DFT results

Compound & Case & Functional & Remark & ¹⁷O quadrupole coupling C_Q (eQV_zz/h) [MHz] & Asymmetry parameter η of the electric field gradient tensor \\
\hline
indium gallium oxide (amorphous, 1 In per 5 Ga) & O atom (bonded to 3 Ga; to 1 In and 2 Ga without the defect; 1.62 Å from the defect) at interstitial H (charge -1; as a hydroxyl; nearest metals Ga at 2.6 Å, In at 2.7 Å, Ga at 2.8 Å, Ga at 2.9 Å and Ga at 3.2 Å) & r2SCAN & such values missed their lab check; a learned potential made the glass; metals trap two of the electrons, and in HSE06 such forms are almost never as stable as charge +1; includes a lasting rearrangement of the glass & -3.49 & 0.42 \\